With LDA + Kubo-Greenwood on PBEsol geometries, we obtain for randomly placed Si vacancies in Ni2Si (Pnma) (12.0 per 100 lattice sites, or 36% of the Si sites, atoms at rest, averaged over directions) (remark: not checked against measurements; the lattice partly rebuilt itself on relaxing; not fully relaxed) an electrical resistivity in the T → 0 limit of 101 μΩ·cm and a ρ_res/c (c = defect concentration) of 8.4 μΩ cm per % of sites.

Calculations on an O atom (neighbours Ga at 1.85 Å (which has 4 O), Zn at 1.96 Å (4 O), In at 2.04 Å (5 O)) in InGaZnO4 (amorphous, low density, 4.75 g/cm³) (pristine structure from quench run 4, 1 eV line broadening, absolute energy scale set by the measured peak of ZnO) with r2SCAN with half a core hole (remark: not checked against measurements; a learned potential made the glass) yield a X-ray absorption cross-section σ at O K-edge peak 1 of 2 of 1.07 Mb and an absolute height of the 2nd of 2 peaks in the oxygen K-edge absorption spectrum of 0.72 Mb.

With PBE0-D3(BJ)//ωB97X-D3(BJ), we obtain for the gas-phase dissociative electron attachment e⁻ + CH2Ph → C7H6 (SMILES [CH]c1ccccc1) + H⁻ (parent molecule: benzyl radical) (remark: not checked against measurements; a ground state's spin is unsure) a thermodynamic threshold (T = 0 K) of 4.01 eV.

With HSE06 ΔSCF on r2SCAN+rVV10 geometries, we obtain for a surface Hf atom (bonded to 6 O, and to F of the adsorbate; 1.3 Å below the adsorbate-free surface's top heavy atom; one of 2 alike) beside reacted SiF4 (split into F3Si (on Hf and O) and F (on Hf)) on clean monoclinic HfO2(-111) surface (coverage 0.76 × 10¹⁴ cm⁻²) (remark: its lab check passed, but had no case like this; other products may be lower; less sure for a transition metal in a compound) a ΔE_B(Hf 4f7/2) relative to the substrate line of 0.11 eV.

Calculations on the Σ27 (552)[1-10] symmetric tilt grain boundary in bcc Ta with PBEsol + spin-orbit coupling + Landauer transport (remark: the same calculation in r2SCAN missed its lab check; may depend on the cell's size) yield a Sharvin-corrected specific resistance of 0.817 fΩ m², an average electron reflection coefficient of 58.8 % and a G/A (Landauer) of 0.7201 ×10¹⁵ S/m².

Calculations on an O atom (bonded to 2 Si at 1.59 to 1.60 Å with an angle of 164°; 6.0 Å into the amorphous SiO2 from the interface) in a stack of SiO2 layer on the (111) surface of silicon with HSE06 ΔSCF (remark: atoms' shifts narrowly missed their lab check; one small model of the interface) yield an O 1s core-electron binding energy shift (ΔCEBE), with the a-SiO2 interior average set to zero of 0.02 eV.

With scalar-relativistic LDA, we obtain for the isolated neutral Mn–Hg diatomic system (lowest-energy state found, separate α and β spatial orbitals) (remark: unlike r2SCAN's) a net number of unpaired electrons at 1.5 Å of 3 and a net number of unpaired electrons at 1.6 Å of 3.

With PBEsol, we obtain for Cl at the Rh(111)/N-terminated wurtzite AlN(000-1) coincidence interface (solute coverage 1 atom per 0.75 nm², 4:3 coincidence cell, 30° rotation, AlN strained -0.1% and -0.1%) (remark: not checked against measurements; an idealized interface, with no sites tried inside the AlN) an E_seg at the most favorable segregation site, relative to a substitutional site in bulk Rh (negative if bound) of -1.62 eV.

Calculations on the Σ17 (334)[1-10] symmetric tilt grain boundary in bcc W with r2SCAN (remark: not checked against measurements) yield a separation work of 5.14 J/m2.

With detailed balance with unit sticking on optB88-vdW//rev-vdW-DF2, we obtain for Mo((CH3)3CN)2(N(CH3)2)2 adsorbed on Si-terminated Mo3Si(110) (remark: the same calculation in rev-vdW-DF2 missed its lab check on binding energies) a common logarithm of the desorption rate coefficient k_des in s⁻¹ at 200 °C of -8.9, a common logarithm of the desorption rate coefficient k_des in s⁻¹ at 300 °C of -3.2 and a common logarithm of the desorption rate coefficient k_des in s⁻¹ at 400 °C of 0.8.

With RPBE//rev-vdW-DF2, we obtain for the reaction ScCp2Cl* → Sc(cyclo[CCHCHCHCH])CpCl* + H* on Al/Sc-terminated Al3Sc(111) (remark: this method puts whole depositions too far uphill) a reaction energy with each species adsorbed separately of -0.19 eV.

With r2SCAN + transition-state theory, we obtain for an O vacancy holding one H in amorphous Ga-Zn oxide (Ga:Zn = 1:1) (avg. over sites) (remark: a learned potential made the glass; not checked against measurements) a lg(k/s⁻¹) at 100 °C of the lowest-barrier reaction turning metal-bound H into hydroxyl, q = +1 of -3.9, a lg(k/s⁻¹) at 250 °C of the lowest-barrier reaction turning metal-bound H into hydroxyl, q = +1 of 1.0 and a lg(k/s⁻¹) at 400 °C of the lowest-barrier reaction turning metal-bound H into hydroxyl, q = +1 of 3.8.